* SnSb7 in Pm: r2SCAN+rVV10 B0 38 GPa
* Ca2SrTe3 in P-3m1: r2SCAN+rVV10 calculated band gap Eg 1.92 eV